DFT results

| compound | symmetry | functional | computed band gap [eV] |
|---|---|---|---|
| rhombohedral NaVF3 | R-3 | r²SCAN+U | 2.6 |
| trigonal SbSe | P-3m1 | HSE06 | 0.0 |